We ran TM on neutral Vac_In (site 3 of 3) in triclinic In3Ga4AsSb6 [P1] (28-atom cell, μi = μi(pure element)) (remark: doubtful: it includes the strain energy of another functional's geometry) and found that its defect formation enthalpy ΔHf is 1.98 eV.
When a neutral Ra vacancy in RaThN2 [P63/mmc] (32-atom cell, from the pure elements) is calculated with DFT (PBEsol) (remark: doubtful), the defect formation enthalpy ΔHf is 2.98 eV.
When neutral Vac_In (next to 2 As and 2 P) in monoclinic In5P2As2Sb [Cm] (30-atom cell, μi = μi(pure element)) is calculated with DFT (PBEsol), the defect formation enthalpy ΔHf is 3.44 eV.
When neutral B_i in rhombohedral Mg2Ga [R32] (gallium-rich, 24 atoms/cell) is calculated with r2SCAN+D3(BJ)-ATM (remark: doubtful: it includes the strain energy of another functional's geometry), the defect formation enthalpy ΔHf is 1.11 eV.